Relaxed structures from a DFT study of a free-standing 0.76 nm diameter [100] nanowire of Cu3Al (Pmmn); with the a axis shorter than b, 16 atoms per repeat

They can include metastable forms, forms that only their symmetry keeps from distorting, and reference structures, such as a clean host or a free molecule. Many lattices were held, and may come from another functional.

A wire (4 Al and 12 Cu atoms), relaxed in PBEsol:
16
Lattice="4.1885 0 0 0 18.5 0 0 -9.25 16.0215" pbc="T F F"
Al 2.094 3.988 5.355
Cu 0 5.335 5.495
Cu 0 3.019 6.167
Cu 2.094 6.093 6.634
Cu 2.094 1.855 6.752
Cu 0 7.405 6.804
Al 0 1.441 8.01
Cu 2.094 3.932 8.01
Al 0 5.205 8.011
Cu 2.094 8.036 8.012
Cu 0 7.405 9.22
Cu 2.094 1.855 9.267
Cu 2.094 6.093 9.389
Cu 0 3.018 9.853
Cu 0 5.333 10.527
Al 2.094 3.987 10.666

A wire (4 Al and 12 Cu atoms), relaxed in r2SCAN:
16
Lattice="4.1885 0 0 0 18.5 0 0 -9.25 16.0215" pbc="T F F"
Al 2.094 3.987 5.353
Cu 0 5.338 5.488
Cu 0 3.022 6.163
Cu 2.094 6.096 6.638
Cu 2.094 1.836 6.747
Cu 0 7.416 6.799
Al 0 1.435 8.01
Cu 2.094 3.913 8.01
Al 0 5.224 8.011
Cu 2.094 8.041 8.013
Cu 0 7.416 9.224
Cu 2.094 1.836 9.273
Cu 2.094 6.095 9.385
Cu 0 3.022 9.856
Cu 0 5.338 10.533
Al 2.094 3.986 10.668
